First-principles data

| Formula | Space group | System | Method | Remark | Result |
|---|---|---|---|---|---|
| polar orthorhombic (Pca21) HfO2 with Ba on 6.25% of the cation sites and compensating vacancies on 3.12% of the O sites | - | (001) film at 0% biaxial strain, one quasi-random Hf30Ba2O62 cell | r²SCAN+rVV10 | - | density 10.179 g cm⁻³; effective polar-mode frequency 297 cm^-1 |
| tetragonal (P42/nmc) ZrO2 with Si on 6.25% of the cation sites and uncompensated vacancies on 3.12% of the O sites | - | stress-free, one quasi-random Zr30Si2O62 cell | r²SCAN+rVV10 | - | density 5.929 g cm⁻³; effective polar-mode frequency 236 cm^-1 |
| P42/nmc tetragonal HfO2, Dy on 18.8% of cation sites, compensating O vacancies on 4.69% of O sites | - | stress-free, one quasi-random Hf26Dy6O61 cell | r²SCAN+rVV10 | the tetragonal cell is distorted, and is tetragonal only on average; nearer to cubic than to tetragonal | density 10.166 g cm⁻³; effective polar-mode frequency 246 cm^-1 |
| Sc+Ta co-substituted HfO2 with the tetragonal P42/nmc structure (cation-site fractions: 12.5% Sc, 12.5% Ta) | - | stress-free, one quasi-random Hf24Sc4Ta4O64 cell | r²SCAN+rVV10 | the tetragonal cell is distorted, and is tetragonal only on average | density 9.772 g cm⁻³; effective polar-mode frequency 226 cm^-1 |
| La-doped m-Hf0.5Zr0.5O2 (P21/c), 12.5 cat% La, with 3.12% compensating O vacancies | - | clamped to the polar phase's (111) plane at +2% biaxial strain, in its own lowest orientation, one quasi-random Hf14Zr14La4O62 cell | r²SCAN+rVV10 | - | density 7.867 g cm⁻³; effective polar-mode frequency 311 cm^-1 |
| polar orthorhombic (Pca21) HfO2 with Al on 6.25% of the cation sites and compensating vacancies on 1.56% of the O sites | - | (001) film at -1% biaxial strain, one quasi-random Hf30Al2O63 cell | r²SCAN+rVV10 | - | density 10.284 g cm⁻³; effective polar-mode frequency 298 cm^-1 |
| polar orthorhombic (Pca21) HfO2 with Si on 6.25% of the cation sites | - | (001) film at 0% biaxial strain, one quasi-random Hf30Si2O64 cell | r²SCAN+rVV10 | - | density 10.130 g cm⁻³; effective polar-mode frequency 292 cm^-1 |
| wurtzite-type AlN with magnesium substituted on 33.3% and tantalum on 16.7% of the cation sites | - | stress-free, one quasi-random Al24Mg16Ta8N48 cell | r²SCAN+rVV10 | - | density 4.702 g cm⁻³; effective polar phonon frequency for E ⊥ c 596 cm^-1; effective polar phonon frequency (∥ c) 481 cm^-1 |
| solid Al(C8H20N3)H2 (C8H20N3 has SMILES CN(C)CC[N-]CCN(C)C) | - | molecular crystal, space group Pbcn, 4 formula units per primitive cell | rev-vdW-DF2 | - | density 1.069 g cm⁻³; smallest lattice constant 9.218 Å; middle lattice constant 10.899 Å; longest lattice parameter 11.584 Å |
| Pd2Al3 | P-3m1, trigonal | chemical (antisite) disorder, long-range order parameter 0.00, where 1 is ordered and 0 random | PBEsol | the lattice partly rebuilt itself on relaxing; a cell changed shape, which a film might not allow; not fully relaxed | density 6.24 g cm⁻³; ΔV/V0 vs. the defect-free crystal with equal site count (uncertainty ≥ 0.5 percentage points) -1.1 % |
| wurtzite-type Al0.67Sc0.33N substituted with calcium on 12.5% of the cation sites and compensating nitrogen vacancies on 4.17% of the nitrogen sites | - | stress-free, one quasi-random Al26Sc16Ca6N46 cell | r²SCAN+rVV10 | - | density 3.286 g cm⁻³; effective polar phonon frequency for E ⊥ c 551 cm^-1; effective polar phonon frequency (∥ c) 396 cm^-1 |
| Al/W co-substituted Pca2₁ Hf0.5Zr0.5O2 (Al on 6.25% of cation sites, W on 3.12% of cation sites) | - | stress-free, one quasi-random Zr15Hf14Al2WO64 cell | r²SCAN+rVV10 | - | density 8.023 g cm⁻³; effective polar-mode frequency 298 cm^-1 |